{"formula": "Na2SrHgSb2", "sg": "Pmn2_1, no. 31", "xc": "r²SCAN+rVV10", "ΔHf [eV/atom]": -0.68}